An O atom (bonded to 2 In and 1 Ga; 3.95 Å from the defect) at interstitial H (charge -1; as a hydroxyl; nearest metals Ga at 2.3 Å, In at 2.4 Å, Ga at 2.6 Å, In at 2.6 Å and In at 3.4 Å) in amorphous oxide of In and Ga in the atomic ratio 3:1 was studied in DFT (r2SCAN) (remark: not checked against measurements; a learned potential made the glass; it may ionize in a larger cell; metals trap two of the electrons, and in HSE06 such forms are almost never as stable as charge +1; without the cell's charged background, about 0.2 eV higher per unit of positive charge; with the core hole its sign may differ), where its initial-state O 1s binding-energy shift (relative to its element's mean in the defect-free film) equals 0.07 eV and its initial-state O 1s binding-energy shift (relative to the same atom without the defect) equals -0.13 eV. An O atom (bonded to 1 In, 1 Ga and 1 Zn; 3.51 Å from the defect) at an O vacancy (charge +2; the missing O was bonded to 1 In, 1 Ga and 2 Zn; nearest metals Ga at 2.0 Å, Zn at 2.1 Å, Zn at 2.5 Å, In at 2.7 Å and Ga at 3.5 Å) in In-Ga-Zn oxide (amorphous, 1:3:2 metal atomic ratio) was studied in DFT (r2SCAN) (remark: not checked against measurements; a learned potential made the glass; includes a lasting rearrangement of the glass; without the cell's charged background, about 0.2 eV higher per unit of positive charge; with the core hole its sign may differ), where its initial-state O 1s binding-energy shift (relative to its element's mean in the defect-free film) equals -0.59 eV and its initial-state O 1s binding-energy shift (relative to the same atom without the defect) equals -0.10 eV. Within DFT (r2SCAN), an O atom (bonded to 1 In and 3 Zn; 2.88 Å from the defect) at an O vacancy holding one H (charge -1; as H on metal; the missing O was bonded to 2 In and 2 Zn; nearest metals Zn at 1.9 Å, In at 1.9 Å, Zn at 2.4 Å, In at 2.6 Å and Zn at 3.0 Å) in amorphous oxide of In and Zn in the atomic ratio 1:2 (remark: not checked against measurements; a learned potential made the glass; it may ionize in a larger cell; metals trap two of the electrons, and in HSE06 such forms are almost never as stable as charge +1; without the cell's charged background, about 0.2 eV higher per unit of positive charge; with the core hole its sign may differ) is found to have an initial-state O 1s binding-energy shift (relative to its element's mean in the defect-free film) of -0.29 eV and an initial-state O 1s binding-energy shift (relative to the same atom without the defect) of 0.05 eV. Within DFT (r2SCAN), an O atom (bonded to 1 In and 2 Ga; 3.22 Å from the defect) at an O vacancy (charge +2; the missing O was bonded to 3 In and 1 Ga; nearest metals In at 2.4 Å, In at 2.5 Å, In at 2.5 Å, Ga at 2.5 Å and Ga at 3.2 Å) in In-Ga-Zn oxide (amorphous, 1:4:1 metal atomic ratio) (remark: not checked against measurements; a learned potential made the glass; includes a lasting rearrangement of the glass; without the cell's charged background, about 0.2 eV higher per unit of positive charge; with the core hole its sign may differ) is found to have an initial-state O 1s binding-energy shift (relative to its element's mean in the defect-free film) of 0.03 eV and an initial-state O 1s binding-energy shift (relative to the same atom without the defect) of -0.20 eV. An O atom (bonded to 2 In and 2 Zn; 3.79 Å from the defect) at an O vacancy (charge 0; the missing O was bonded to 1 In and 3 Zn; nearest metals Zn at 1.5 Å, Zn at 2.0 Å, Zn at 2.4 Å, In at 2.5 Å and Zn at 3.1 Å) in amorphous oxide of In and Zn in the atomic ratio 1:5 was studied in DFT (r2SCAN) (remark: not checked against measurements; a learned potential made the glass; with the core hole its sign may differ), where its initial-state O 1s binding-energy shift (relative to its element's mean in the defect-free film) equals 0.25 eV and its initial-state O 1s binding-energy shift (relative to the same atom without the defect) equals 0.10 eV. Within DFT (r2SCAN), an O atom (bonded to 3 Ga; 2.69 Å from the defect) at an O vacancy (charge 0; the missing O was bonded to 2 Ga and 1 Zn; nearest metals Ga at 1.2 Å, Ga at 1.6 Å, Zn at 2.5 Å, Ga at 3.1 Å and Ga at 3.3 Å) in amorphous oxide of Ga and Zn in the atomic ratio 5:1 (remark: not checked against measurements; a learned potential made the glass; with the core hole its sign may differ) is found to have an initial-state O 1s binding-energy shift (relative to its element's mean in the defect-free film) of 0.02 eV and an initial-state O 1s binding-energy shift (relative to the same atom without the defect) of -0.29 eV. Within DFT (r2SCAN), an O atom (bonded to 3 Ga; to 3 Ga and 1 Zn without the defect; 3.59 Å from the defect) at an O vacancy with two H 2.2 and 4.7 Å away (charge +2; as one H on metal and a hydroxyl; the missing O was bonded to 2 In, 1 Ga and 1 Zn; the metals nearest to the vacant site are Zn at 2.0 Å, Ga at 2.1 Å, In at 2.5 Å, In at 2.9 Å and Ga at 3.2 Å) in amorphous In-Ga-Zn oxide (In:Ga:Zn = 1:2:1) (remark: not checked against measurements; a learned potential made the glass; without the cell's charged background, about 0.2 eV higher per unit of positive charge; with the core hole its sign may differ) is found to have an initial-state O 1s binding-energy shift (relative to its element's mean in the defect-free film) of 0.31 eV and an initial-state O 1s binding-energy shift (relative to the same atom without the defect) of -0.30 eV. Within DFT (r2SCAN), an O atom (bonded to 1 In, 2 Ga and 1 Zn; 3.34 Å from the defect) at an O vacancy with one H 2.7 Å away (charge -1; as H on metal; the missing O was bonded to 1 In, 1 Ga and 1 Zn; the metals nearest to the vacant site are In at 1.3 Å, Ga at 1.6 Å, Zn at 2.7 Å, In at 3.1 Å and Ga at 3.4 Å) in InGaZnO4 quenched into the amorphous state at 270 K ps⁻¹ (remark: not checked against measurements; a learned potential made the glass; metals trap two of the electrons, and in HSE06 such forms are almost never as stable as charge +1; without the cell's charged background, about 0.2 eV higher per unit of positive charge; with the core hole its sign may differ) is found to have an initial-state O 1s binding-energy shift (relative to its element's mean in the defect-free film) of 0.78 eV and an initial-state O 1s binding-energy shift (relative to the same atom without the defect) of -0.11 eV. An O atom (bonded to 3 Ga; 3.00 Å from the defect) at an O vacancy (charge 0; the missing O was bonded to 3 Ga; nearest metals Ga at 1.4 Å, Ga at 1.6 Å, Ga at 2.3 Å, Ga at 3.1 Å and Ga at 3.6 Å) in amorphous Ga2O3 was studied in DFT (r2SCAN) (remark: not checked against measurements; a learned potential made the glass; with the core hole its sign may differ), where its initial-state O 1s binding-energy shift (relative to its element's mean in the defect-free film) equals -0.23 eV and its initial-state O 1s binding-energy shift (relative to the same atom without the defect) equals -0.09 eV. Within DFT (r2SCAN), an O atom (bonded to 3 Ga; 2.85 Å from the defect) at an O vacancy holding one H (charge -1; as H on metal; the missing O was bonded to 2 Ga and 1 Zn; nearest metals Ga at 1.7 Å, Zn at 2.0 Å, Ga at 2.5 Å, Zn at 3.0 Å and Ga at 3.1 Å) in amorphous oxide of Ga and Zn in the atomic ratio 2:1 (remark: not checked against measurements; a learned potential made the glass; metals trap two of the electrons; without the cell's charged background, about 0.2 eV higher per unit of positive charge; with the core hole its sign may differ) is found to have an initial-state O 1s binding-energy shift (relative to its element's mean in the defect-free film) of 0.01 eV and an initial-state O 1s binding-energy shift (relative to the same atom without the defect) of -0.09 eV. Within DFT (r2SCAN), an O atom (bonded to 4 Zn; 3.52 Å from the defect) at interstitial H (charge -1; as a hydroxyl; nearest metals Zn at 2.3 Å, Zn at 2.4 Å, Zn at 2.5 Å, Zn at 2.5 Å and Zn at 2.5 Å) in amorphous oxide of In and Zn in the atomic ratio 1:3 (remark: not checked against measurements; a learned potential made the glass; it may ionize in a larger cell; metals trap two of the electrons, and in HSE06 such forms are almost never as stable as charge +1; without the cell's charged background, about 0.2 eV higher per unit of positive charge; with the core hole its sign may differ) is found to have an initial-state O 1s binding-energy shift (relative to its element's mean in the defect-free film) of 0.07 eV and an initial-state O 1s binding-energy shift (relative to the same atom without the defect) of 0.08 eV. Within DFT (r2SCAN), an O atom (bonded to 1 Ga and 3 Zn; 3.01 Å from the defect) at interstitial H (charge +1; as a hydroxyl; nearest metals Zn at 2.3 Å, Ga at 2.5 Å, Zn at 2.5 Å, In at 2.7 Å and Ga at 2.9 Å) in amorphous In-Ga-Zn oxide (In:Ga:Zn = 2:1:2) (remark: not checked against measurements; a learned potential made the glass; without the cell's charged background, about 0.2 eV higher per unit of positive charge; with the core hole its sign may differ) is found to have an initial-state O 1s binding-energy shift (relative to its element's mean in the defect-free film) of 0.16 eV and an initial-state O 1s binding-energy shift (relative to the same atom without the defect) of 0.11 eV. Within DFT (r2SCAN), an O atom (bonded to 2 Ga and 1 Zn; 2.72 Å from the defect) at an O vacancy holding one H (charge -1; as H on metal; the missing O was bonded to 2 Ga and 1 Zn; nearest metals Ga at 1.4 Å, Ga at 1.6 Å, Zn at 1.7 Å, Zn at 3.2 Å and Zn at 3.3 Å) in amorphous oxide of Ga and Zn in the atomic ratio 1:5 (remark: not checked against measurements; a learned potential made the glass; it may ionize in a larger cell; metals trap two of the electrons, and in HSE06 such forms are almost never as stable as charge +1; without the cell's charged background, about 0.2 eV higher per unit of positive charge; with the core hole its sign may differ) is found to have an initial-state O 1s binding-energy shift (relative to its element's mean in the defect-free film) of -0.11 eV and an initial-state O 1s binding-energy shift (relative to the same atom without the defect) of -0.29 eV. An O atom (bonded to 1 Ga and 3 Zn; 3.37 Å from the defect) at an O vacancy with one H 2.9 Å away (charge -1; as H on metal; the missing O was bonded to 1 Ga and 3 Zn; the metals nearest to the vacant site are Zn at 1.7 Å, Ga at 1.7 Å, Zn at 1.7 Å, Zn at 2.6 Å and Zn at 2.9 Å) in In-Ga-Zn oxide (amorphous, 1:3:6 metal atomic ratio) was studied in DFT (r2SCAN) (remark: not checked against measurements; a learned potential made the glass; metals trap two of the electrons, and in HSE06 such forms are almost never as stable as charge +1; without the cell's charged background, about 0.2 eV higher per unit of positive charge; with the core hole its sign may differ), where its initial-state O 1s binding-energy shift (relative to its element's mean in the defect-free film) equals 0.68 eV and its initial-state O 1s binding-energy shift (relative to the same atom without the defect) equals 0.08 eV. Within DFT (r2SCAN), an O atom (bonded to 4 Zn; 3.45 Å from the defect) at an O vacancy (charge +2; the missing O was bonded to 2 In and 2 Zn; nearest metals In at 2.3 Å, In at 2.6 Å, Zn at 2.7 Å, Zn at 3.0 Å and Zn at 3.1 Å) in In-Ga-Zn oxide (amorphous, 2:1:3 metal atomic ratio) (remark: not checked against measurements; a learned potential made the glass; without the cell's charged background, about 0.2 eV higher per unit of positive charge; with the core hole its sign may differ) is found to have an initial-state O 1s binding-energy shift (relative to its element's mean in the defect-free film) of 0.53 eV and an initial-state O 1s binding-energy shift (relative to the same atom without the defect) of 0.06 eV. An O atom (bonded to 2 In and 1 Zn; 3.25 Å from the defect) at interstitial H (charge -1; as H on metal; nearest metals In at 1.8 Å, In at 2.3 Å, In at 2.4 Å, In at 3.6 Å and In at 3.7 Å) in amorphous oxide of In and Zn in the atomic ratio 5:1 was studied in DFT (r2SCAN) (remark: not checked against measurements; a learned potential made the glass; usually not the lowest form at this charge; includes a lasting rearrangement of the glass; without the cell's charged background, about 0.2 eV higher per unit of positive charge; with the core hole its sign may differ), where its initial-state O 1s binding-energy shift (relative to its element's mean in the defect-free film) equals -0.33 eV and its initial-state O 1s binding-energy shift (relative to the same atom without the defect) equals 0.14 eV.